1. AlN(10-10), with one NH2 on each top Al and one H on each top N, band of the rock of NH2 bonded to Hf (the lower in wavenumber of 2 such; 2 modes per cell) at the reacting site before the step N-H* + N-Hf(NH2)3* → (N)2Hf(NH2)2* + NH3 (earlier: HfCl4 binds at N-H and loses Cl as HCl, then NH3 replaces the grafted group's Cl with NH2, releasing HCl (three times)), 0.9 nm² cell: rev-vdW-DF2 (remark: not checked against measurements; less sure, as it couples to atoms that were held) infrared band strength per cell for out-of-plane polarisation 7.4 km/mol
2. reactant complex of the gas-phase ligand exchange Rh(acac)(cod) + AlCl3 → Rh(cod)Cl + Al(acac)Cl2, singlet; acac: acetylacetonate, cod: 1,5-cyclooctadiene: PW6B95-D3(BJ)//ωB97X-D3(BJ) (remark: not checked against measurements) enthalpy at 298 K with respect to the infinitely separated reactants -148.1 kJ/mol
3. In-Ga-Zn oxide (amorphous, 3:1:2 metal atomic ratio), O atom (bonded to 1 In, 2 Ga and 1 Zn; 2.49 Å from the defect) at an O vacancy with one H 2.3 Å away (charge -1; as H on metal; the missing O was bonded to 3 In and 1 Ga; the metals nearest to the vacant site are Ga at 1.8 Å, In at 2.1 Å, In at 2.3 Å, In at 2.7 Å and Zn at 3.0 Å): LAK on r²SCAN geometries (remark: such values missed their lab check; a learned potential made the glass; the structure isn't a minimum in HSE06; it may ionize in a larger cell; metals trap two of the electrons, and in HSE06 such forms are almost never as stable as charge +1) C_Q(¹⁷O) -3.54 MHz
4. (101) surface of α-cristobalite SiO2 with OCH3 at a coverage of 4.9 nm⁻², N atom (in C6H6N; bonded to H and C, and to C of the surface; accepting an H bond from O, donating an H bond to O) of reacted aniline (split into C7H9N (with CH3 from the slab, with no bond to the surface) and H (on O)), adsorbed at an areal density of 0.61/nm²: PBEsol ΔSCF on r²SCAN+rVV10 geometries (remark: not checked against measurements; other products may be lower) ΔEB(N 1s) relative to N bound to 2 H and C in aniline vapor -1.26 eV
5. bixbyite In2O3 (space group Ia-3), Se on O's site, net spin 0 μB at charge +2 and 1 μB at charge +1: HISS (remark: one charge is never the lowest (negative U); such values missed their lab check) E_opt (vertical), electron photoionization to the conduction band from charge +1 3.10 eV
6. Ni2Al3 (space group P-3m1), P trapped at a vacancy of Ni, P adjacent to 8 Al and 3 Ni: r²SCAN+rVV10 on rescaled r²SCAN geometries (remark: not checked against measurements) Eb of interstitial P to the vacancy (no ZPE, Eb > 0 for attraction) 0.95 eV, zero-point-corrected vacancy binding energy E_bind of interstitial P (ZPE from r2SCAN, positive when binding is favorable) 0.96 eV
7. 4H-SiC (space group P63mc), C on Si's site next to P on Si's site, 4H polytype, charge 0, spin 1/2, on the quasi-cubic site of Si and the quasi-cubic site of Si, about C1 symmetry, nucleus: Si with 4 C at 1.88 to 1.93 Å, 3.03 Å from the atom with the most spin: r²SCAN on HSE06 geometries (remark: this charge is never the stable one; the isotropic part lacks core polarization) Si-29 contact hyperfine constant -24.6 MHz, silicon-29 dipolar hyperfine coupling constant (A∥ − A_iso)/2 -1.76 MHz
8. polar orthorhombic Hf0.5Zr0.5O2 (space group 29) with cation-site Ho at 18.8% and compensating O vacancies on 4.69% of the O sublattice, fully relaxed, one Hf13Zr13Ho6O61 special quasirandom structure (SQS), single-domain, x_1 along the long axis and x_3 along P, with P referenced to fluorite: r2SCAN meta-GGA (remark: not checked against measurements; the polar phase is strongly distorted; a more distorted form of the stress-free polar phase is lower) piezoelectric charge coefficient (d31) 1.6 pm/V, piezoelectric charge coefficient (d32) -1.5 pm/V, piezoelectric charge coefficient (d15) 2.1 pm/V, piezoelectric charge coefficient (d24) 9.3 pm/V
9. Hf adatom on Mo(211): r²SCAN+rVV10 (remark: the slab's magnetism may be an artefact) minimum adatom–Mo distance in the ground-state adsorption geometry 2.67 angstrom, height h at the preferred adsorption site, above the top atom of the clean surface 1.32 angstrom, QTAIM (Bader) charge at the minimum-energy site 0.74 e, adatom local spin magnetic moment, magnitude, by Hirshfeld analysis at the energetically most favorable site 0.00 μB
10. β-silicon nitride (space group P63/m), substitutional carbon impurity at the silicon site adjacent to a substitutional hafnium impurity at the silicon site (CSi–HfSi), charge -3, spin 1/2, about C1 symmetry, nucleus: N with 1 C at 1.38 Å, 1 Si at 1.70 Å and 1 Hf at 2.03 Å, 1.38 Å from the atom with the most spin: r²SCAN on HSE06 geometries (remark: in a test radical the isotropic part was over 25% off the all-electron value) ¹⁴N Fermi contact hyperfine constant 1.50 MHz, ¹⁴N anisotropic hyperfine constant b (A∥ = a + 2b) 4.41 MHz
11. rutile tin dioxide, substitutional nickel impurity at the tin site (NiSn), ground-state configuration in each charge state: r2SCAN meta-GGA (remark: the spin is unsure; not checked against measurements) E(-/2-) - E_VBM 1.53 eV, pressure coefficient of ε(-1/-2) − EV 31 meV/GPa, pressure coefficient of the energy separation from the (-1/-2) level up to the CBM 23 meV/GPa
12. cubic BN (F-43m) containing 2.7×10²¹ cm⁻³ substitutional Si on N sites (3.12% site fraction), neutral impurities periodically arranged on sites of 3m symmetry, undoped crystal's r2SCAN cell dimensions, no spin-orbit interaction: r2SCAN meta-GGA (remark: not checked against measurements; another form is close in energy, and other methods may prefer it) theoretical mean energy of the second-lowest majority-spin in-gap impurity band relative to the VBM 1.80 eV, theoretical bottom of the second-lowest majority-spin impurity band in the gap above the valence band edge 1.63 eV, theoretical upper edge of the second-lowest majority-spin in-gap impurity band relative to the VBM 2.04 eV, filling fraction of the second-lowest in-gap impurity band in the majority-spin channel 100 %, Si character of the second-lowest majority-spin impurity band in the band gap 26 %, proportion of the second-lowest in-gap impurity band localised on the neighbours of Si (majority spin) 31 %